formula  symmetry  case  method  remark  result
beta-gallium sesquioxide  -  carbon–silicon complex (C_O–Si_Ga), ground-state structure at each charge state q  r²SCAN  its two charges lie on unlike sites or axes; not checked against measurements  transition level ε(-1/0) measured from the VBM 2.85 eV; shift per unit pressure of the (0/-1) defect level measured from the valence band edge, ET − EV 24 meV/GPa; d[EC − ε(0/-1)]/dP 21 meV/GPa
beta-trisilicon tetranitride  -  oxygen–oxygen complex (O_i–O_i), ground-state structure at each charge state q  DD-r2SCAN  not checked against measurements  transition level ε(-2/-1) measured from the VBM 3.15 eV; shift per unit pressure of the (-1/-2) defect level measured from the valence band edge, ET − EV -1 meV/GPa; d[EC − ε(-1/-2)]/dP 15 meV/GPa
vanadium-for-zirconium substitution in an isolated 1T-phase ZrSe2 monolayer  -  -  r2SCAN+rVV10  a shallow level, mostly set by the cell's size; depends on the cell's size; such values missed their lab check  transition level ε(-1/0) measured from the VBM 0.20 eV; transition level ε(-1/0) measured down from the CBM 0.64 eV; CTL (0/-1) w.r.t. vacuum -5.79 eV
3C-carborundum  -  beryllium-on-carbon substitution  HSE  a charge may not be stable  transition level ε(0/+1) measured from the VBM 1.23 eV; transition level ε(0/+1) measured down from the CBM 1.00 eV
N_Se point defect in unsupported puckered 2D SnSe  -  -  rev-vdW-DF2  an unsure charge correction; such values missed their lab check  transition level ε(-2/-1) measured from the VBM 1.37 eV; transition level ε(-2/-1) measured down from the CBM -0.36 eV; CTL (-1/-2) w.r.t. vacuum -3.16 eV
polar orthorhombic zirconium(IV) oxide  -  interstitial manganese atom  G0W0@r2SCAN + r2SCAN relaxation energies  a lower state may be missing; less sure for a partly filled d or f shell; a charge may not be stable; the host's gap may be too narrow; not converged with the cell's size; not checked against measurements  transition level ε(-1/0) measured from the VBM 4.12 eV
cubic scandium sesquioxide  -  lanthanum-on-scandium substitution, 8a site, CN = 6 (O), d_avg = 2.12 Å  r2SCAN with HSE06 band edges + a polaron self-interaction correction  less sure for a partly filled d or f shell; the host's gap may be too narrow  transition level ε(0/+1) measured from the VBM 0.68 eV; transition level ε(0/+1) measured down from the CBM 5.01 eV
monoclinic hafnium(IV) oxide  -  interstitial titanium atom, spin state with total moment 1 μB for defect charge -1 and 0 μB for defect charge -2  DD-r2SCAN  -  transition level ε(-2/-1) measured from the VBM 6.11 eV; transition level ε(-2/-1) measured down from the CBM 0.47 eV
rutile SnO2  P42/mnm  interstitial Ru  r2SCAN with HSE06 band edges  a lower state may be missing; less sure for a partly filled d or f shell; an unsure finite-size correction; the host's gap may be too narrow  transition level ε(+3/+4) measured from the VBM 0.92 eV; transition level ε(+3/+4) measured down from the CBM 1.93 eV; transition level ε(+2/+3) measured from the VBM 1.76 eV; transition level ε(+2/+3) measured down from the CBM 1.09 eV
zinc-blende indium monophosphide  -  ruthenium-on-indium substitution  r2SCAN+rVV10 with HSE06 band edges  less sure for a partly filled d or f shell; a charge may not be stable  transition level ε(-1/0) measured from the VBM 1.41 eV; transition level ε(-1/0) measured down from the CBM 0.01 eV
diamond cubic Si  Fd-3m  C on Si's site next to N on Si's site, in its lowest form at each charge  r²SCAN  -  transition level ε(-1/0) measured from the VBM 0.36 eV; shift per unit pressure of the (0/-1) defect level measured from the valence band edge, ET − EV -14 meV/GPa; d[EC − ε(0/-1)]/dP -4 meV/GPa
sinoite (disilicon dinitride oxide)  -  fluorine–vacancy complex (F_O–V_N), ground-state structure at each charge state q  r²SCAN  not checked against measurements  transition level ε(-2/-1) measured from the VBM 4.30 eV; shift per unit pressure of the (-1/-2) defect level measured from the valence band edge, ET − EV 32 meV/GPa; d[EC − ε(-1/-2)]/dP 35 meV/GPa